formula; theory; remark; activation energy (Ea) relative to the adsorbed reactant state [eV]
reaction TiCpCl* → TiCl* + (Cp)* on Si-terminated C49-TiSi2(021) (axes a < c < b); r²SCAN+rVV10//rev-vdW-DF2; "the same calculation in rev-vdW-DF2 missed its lab check; the surface itself rearranges; the barrier may be far too high, as the path may not begin at the reactant's lowest pose; DFT didn't follow the whole path"; 1.43